Calculated properties

| Crystal | Space group | Method | Result |
|---|---|---|---|
| LaScNi4Ga2 | P-6m2 | r²SCAN | Sc quadrupolar coupling constant C_Q (absolute value) 10.8 MHz; highest pure quadrupole resonance frequency of scandium 2.32 MHz; Ga-site V_zz 11.6 ×10²¹ V/m²; asymmetry parameter η of the Ga EFG tensor 0.00; Ga quadrupolar coupling constant C_Q (absolute value) 47.8 MHz; highest pure quadrupole resonance frequency of gallium 23.9 MHz |
| monoclinic Rb₂Cu₂ThS₄ | No. 12 | r²SCAN | r2SCAN band gap without spin-orbit coupling 1.31 eV |